Calculated properties

Crystal, System, Method, Remark, Result
reaction Ti(N(CH3)2)2Cl2* → Ti(N(CH3)2)Cl2* + N(CH3)2* on Si-terminated C54-TiSi2(111) precovered with 3.7 N(CH3)2 per nm², 1.36 nm² cell, r2SCAN+rVV10//rev-vdW-DF2, "the same calculation in rev-vdW-DF2 missed its lab check on clean surfaces' barriers; the barrier may be too high, as the path starts above the reactants' lowest state; the layer rearranges into a higher form than its reference, and a lower one may exist", energy barrier for the surface reaction from the adsorbed initial state 2.39 eV; transition-state energy referenced to the vapor-phase reactant 1.86 eV
"P at the Cu(111)/h-BN interface (coherent, 2 BN layers)", "one solute atom per 0.66 nm², matched at 1:1 surface cells, rotated by 0°, BN strained by 0.7% and 0.7%", r2SCAN+rVV10, "not checked against measurements; an idealized interface, with no sites tried inside the BN", "ΔE_seg (free surface) for a solute moving from a bulk Cu substitutional site onto the Cu fracture surface, negative if bound -1.04 eV"
gas-phase ligand exchange between PtF6 and In(CH3)3 to form Pt(CH3)F5 and In(CH3)2F, -, r2SCAN-D4 on a saddle from the learned potential OrbMol-v2, not checked against measurements; DFT didn't confirm this saddle; strong spin-orbit coupling is left out, "transition-state electronic energy relative to the separated reactants, triplet path, step 1 of 2 -277.5 kJ mol⁻¹"
an extra Ge atom in hydrogenated amorphous silicon carbide (SiC:H) with 42% H, "charge 0, mean over cells' lowest sites", DD-PBE0 on r2SCAN geometries, not checked against measurements; the glass is a bond-switching model, solution energy relative to a free germanium atom -2.65 eV
Rh(CH2CHCH2)3(a) → Rh(CH2CHCH2)2(CH2CHCH)(a) + H(a) on the Rh(100) facet, -, harmonic transition-state theory on r2SCAN+rVV10//rev-vdW-DF2, the same calculation in rev-vdW-DF2 missed its lab check on barriers; it probably has a faster way to split, log10 of the reactive uptake coefficient per gas-surface collision at T = 300 °C 0.0
Ru(CH3)Cl(CO)3 adsorbed on Al/Ru-terminated RuAl(110), -, rev-vdW-DF2, -, maximum Ru–C bond distance in the adsorbate 2.52 Å; maximum C–O bond distance in the adsorbate 1.24 Å; d_Ru–O of the adsorbed species 2.28 Å; d_Ru–Cl of the adsorbed species 2.61 Å
the reaction Ir(EtCp)(CO)2* + O* → Ir(CO)2* + cyclo[C(CH2CH3)(O)CHCHCHCH]* on Ir(111) precovered with 7.4 O per nm², 1.61 nm² cell, harmonic transition-state theory on rev-vdW-DF2, "this method missed its lab check on clean surfaces' barriers; the barrier may be too low, as DFT didn't follow the whole path; DFT didn't follow the whole path; may be too fast, as any rise to the separated fragments isn't counted", "log10 of the forward rate constant in s⁻¹ at 200 °C, per site at unit coverages -3.3; log10 of the forward rate constant in s⁻¹ at 300 °C, per site at unit coverages -0.4; log10 of the forward rate constant in s⁻¹ at 400 °C, per site at unit coverages 1.7"
"amorphous mixed oxide of indium, gallium and zinc in the atomic proportions 3:2:1", "O atom (bonded to 1 In, 1 Ga and 1 Zn at 1.82 to 2.05 Å), defect-free, quenched sample 6", LAK on r2SCAN geometries, such values missed their lab check; a learned potential made the glass, electric quadrupole coupling constant C_Q of the O-17 nucleus 2.96 MHz